Within HSE06 hybrid DFT, one F atom replacing one O atom in amorphous In-Zn oxide (In:Zn atomic ratio 1:1) (remark: a learned potential made the glass; not checked against measurements; some sites trap no further electrons; some of its traps are shallow in r2SCAN, and may ionise in a larger cell) is found to have a transition energy E(+1/-1), standard deviation over sites of 0.57 eV. a single Ru atom adsorbed on Mo(110) with 1/4 of the top-layer Mo atoms replaced by Ru was studied in r2SCAN+rVV10 (remark: the added element's arrangement is assumed), where its nearest Mo neighbor distance at the minimum-energy binding site equals 2.33 Å, its adsorption height at the most stable site, measured from the clean surface's topmost atom equals 1.75 Å, its atoms-in-molecules (AIM) charge at the lowest-energy site equals -0.50 e and its absolute Hirshfeld spin moment of the adatom at its most stable site equals 0.00 Bohr magnetons. Within HSE06 hybrid DFT, rhenium substituting for hafnium (ReHf) in polar orthorhombic HfO2 (Pca21, orthorhombic) is found to have a nearest-neighbor Re-O distance (charge state +3) of 1.76 Å, a Re dopant offset from the lattice site at q = +3 of 0.06 Å, a nearest-neighbor Re-O distance (charge state +2) of 1.82 Å, a Re dopant offset from the lattice site at q = +2 of 0.05 Å, a nearest-neighbor Re-O distance (charge state +1) of 1.95 Å and a Re dopant offset from the lattice site at q = +1 of 0.05 Å. Within DD-PBE0 on r2SCAN geometries, an Ru atom dissolved interstitially in amorphous Si4O5N2 (net charge +2, Fermi energy at midgap, cell average over ground-state sites) (remark: not checked against measurements; a learned potential made the glass; this method may prefer other sites) is found to have a dissolution energy with respect to a free Ru atom of -0.51 eV. Within PBEsol ΔSCF on r2SCAN+rVV10 geometries, a C atom (bonded to H and 2 C; one of 5 alike) of intact adsorbed benzaldehyde on SiO2 (amorphous, dried, strained and exposed Si, free OH: 1.4/nm²) (adsorption density 0.69 nm⁻²) (remark: its lab check passed, but had no case like this; one small patch, and a learned potential made the glass; the surface is metastable, as it has a lower form; at best metastable, as a reacted form is lower; less sure, as electrons probably drifted into a level that the hole pulls down) is found to have a C 1s binding energy (referenced to the vacuum level of the adsorbate-free surface, calibrated to one measured line) of 291.21 eV. A surface Ta atom (bonded to H and 10 Ta, and to O of the adsorbate; level with the adsorbate-free surface's top heavy atom) beside reacted EtOH (split into C2H5O (on Ta) and H (on Ta)) on bare Ta(110) (coverage 0.81 per nm²) was studied in PBEsol ΔSCF on r2SCAN+rVV10 geometries (remark: other products may be lower), where its Ta 4f7/2 core-level binding energy (CLBE, Fermi-level reference, aligned to one measured peak) equals 22.19 eV and its XPS chemical shift of Ta 4f7/2 from the substrate component equals 0.62 eV. Within ωB97M-V/SMD//B3LYP-D4, the transformation of S(O)2(OH)(OOH) plus Si(OH)2(SiH3)2 into H2SO4 plus Si(OH)2(SiH3)(OSiH3) under aqueous conditions (in pure water, 1 M undissociated molecules, continuum solvation only) (remark: checked against only a few measurements) is found to have a free-energy change ΔG from reactants to products at 25 °C of -568.3 kJ mol⁻¹ and a reaction energy (electronic, no ZPE or thermal corrections) of -572.9 kJ mol⁻¹. The jump of one host Al atom into a neighboring Al vacancy in PtAl (P213) (3.02 Å jump with fractional vector -0.19, 0.31, 0.5) was studied in PBEsol + a wind-force scattering model (remark: the same calculation in r2SCAN missed its lab check; its sign is often wrong in transition metals), where its K (= Z*w·ρ, j ∥ jump direction, negative along the electron flow) equals -24 micro-ohm cm. dissociative ionization of gaseous AlH2(OSiH3) into AlH(OSiH3) + H⁺ + 2 e⁻ by electron impact was studied in r2SCAN-D4//ωB97X-D3(BJ) (remark: not checked against measurements), where its thermochemical reaction threshold ΔE(0 K) equals 17.01 eV. tetragonal P42/nmc Hf0.5Zr0.5O2 with Al substituting 12.5% of the cation sites and charge-compensating vacancies on 3.12% of the O sites (unstressed, disorder represented by a single Hf14Zr14Al4O62 quasirandom cell) was studied in r2SCAN+rVV10 (remark: the tetragonal cell is distorted, and is tetragonal only on average), where its density equals 7.742 g/cm^3 and its effective polar phonon frequency ω_eff equals 288 cm^-1. B-doped wurtzite AlN with B on 8.33% of cation sites ((0001) epitaxial film, +2% biaxial strain, alloy modeled by one Al44B4N48 SQS) was studied in DFT (PBEsol) (remark: the same calculation in r2SCAN+rVV10 missed its lab check), where its basal-plane high-frequency permittivity ε∞,11, 3 ∥ c equals 4.69 and its ε∞,∥ equals 4.86. Within DD-PBE0 on HSE06 geometries, a silicon antisite on the carbon site (SiC) in 4H-SiC (P63mc, hexagonal) (4H polytype, charge +1, spin 1/2, on the quasi-cubic site of C, about C1 symmetry, nucleus: Si with 4 C at 1.88 to 1.91 Å, 4.8 Å from the atom with the most spin) is found to have a net unpaired spin inside the atomic Voronoi polyhedron of 0.016 electrons.